According to LAK on r2SCAN geometries, an In atom (neighbours O at 2.15, 2.16, 2.18, 2.22 and 2.61 Å; H at 1.90 Å; nearest metal In at 3.06 Å; 1.9 Å from the defect) at an O vacancy holding one H (charge +1; as H on metal; the missing O was bonded to 3 In; nearest metals In at 2.1 Å, In at 2.3 Å, In at 2.4 Å, In at 2.9 Å and Zn at 3.2 Å) in a-In–Ga–Zn–O with cation ratio In:Ga:Zn = 10:1:1 (remark: such values missed their lab check, which had only other elements; a learned potential made the glass) has a C_Q (e²qQ/h) of ¹¹⁵In of 222 MHz and a quadrupolar asymmetry parameter η_Q of 0.74.

According to LAK on r2SCAN geometries, an In atom (bonded to 5 O; to 6 O without the defect; 2.29 Å from the defect) at an O vacancy holding one H (charge -1; as H on metal; the missing O was bonded to 3 In and 1 Ga; nearest metals Ga at 1.6 Å, In at 1.7 Å, In at 2.3 Å, In at 2.5 Å and Ga at 3.7 Å) in a-In–Ga–Zn–O with cation ratio In:Ga:Zn = 3:2:1 (remark: such values missed their lab check, which had only other elements; a learned potential made the glass; it may ionize in a larger cell; metals trap two of the electrons, and in HSE06 such forms are almost never as stable as charge +1) has a C_Q (e²qQ/h) of ¹¹⁵In of -210 MHz.

According to HSE06 on r2SCAN geometries, an In atom (bonded to 4 O at 2.03 to 2.11 Å) in reduced-density amorphous InGaZnO₄ (ρ = 5.24 g cm⁻³) (melt-quench model no. 1, without defects) (remark: such values missed their lab check, which had only other elements; a learned potential made the glass) has a C_Q (e²qQ/h) of ¹¹⁵In of 287 MHz.

According to LAK on r2SCAN geometries, an In atom (bonded to 6 O at 2.11 to 2.40 Å) in amorphous In-Ga-Zn oxide (In:Ga:Zn = 1:1:4) (defect-free, quenched sample 3) (remark: such values missed their lab check, which had only other elements; a learned potential made the glass) has a C_Q (e²qQ/h) of ¹¹⁵In of 237 MHz.

According to r2SCAN meta-GGA, an In atom (bonded to 5 O and 1 H; to 6 O without the defect; 2.31 Å from the defect) at an O vacancy holding one H (charge +1; as H on metal; the missing O was bonded to 3 In; nearest metals In at 2.2 Å, In at 2.2 Å, In at 2.3 Å, In at 3.8 Å and In at 3.8 Å) in a-In₂O₃ (remark: such values missed their lab check, which had only other elements; a learned potential made the glass) has a C_Q (e²qQ/h) of ¹¹⁵In of 293 MHz and a quadrupolar asymmetry parameter η_Q of 0.20.

According to r2SCAN meta-GGA, an In atom (bonded to 6 O at 2.10 to 2.57 Å) in amorphous In-Zn-O with In:Zn = 1:3 (melt-quench model no. 1, without defects) (remark: such values missed their lab check, which had only other elements; a learned potential made the glass) has a C_Q (e²qQ/h) of ¹¹⁵In of 246 MHz and a quadrupolar asymmetry parameter η_Q of 0.41.

According to r2SCAN meta-GGA, an In atom (with a share of the trapped electrons; neighbours O at 2.13, 2.18 and 2.34 Å; nearest metal Zn at 2.61 Å; 2.87 Å from the defect) at interstitial H (charge -1; as a hydroxyl; nearest metals In at 2.7 Å, In at 2.8 Å, In at 2.9 Å, Ga at 2.9 Å and Zn at 3.1 Å) in a-In–Ga–Zn–O with cation ratio In:Ga:Zn = 3:1:1 (remark: such values missed their lab check, which had only other elements; a learned potential made the glass; it may ionize in a larger cell; metals trap two of the electrons, and in HSE06 such forms are almost never as stable as charge +1; includes a lasting rearrangement of the glass) has a C_Q (e²qQ/h) of ¹¹⁵In of 273 MHz and a quadrupolar asymmetry parameter η_Q of 0.71.

According to LAK on r2SCAN geometries, an In atom (bonded to 6 O at 2.09 to 2.25 Å) in amorphous In-Ga oxide (In:Ga = 3:1) (defect-free, quenched sample 4) (remark: such values missed their lab check, which had only other elements; a learned potential made the glass) has a C_Q (e²qQ/h) of ¹¹⁵In of 131 MHz.